## Si(100)-(2×1), with one H on each dimer atom, etch step (*Ge)2(*SiH)SiF + HF(g) → (*Ge)(*SiH)SiF2 + *GeH (HF breaking the Si-Ge back bond; Ge in place of two of the site's Si neighbours), 1.18 nm² cell
r2SCAN+rVV10 results
zero-point correction to the activation barrier from the adsorbed state: -0.11 eV
ZPE correction to the transition-state energy (vs. separated reactants): -0.04 eV
zero-point energy correction to the pre-reaction adsorption energy: 0.07 eV
zero-point correction to ΔEr, infinitely separated reactants to product: 0.01 eV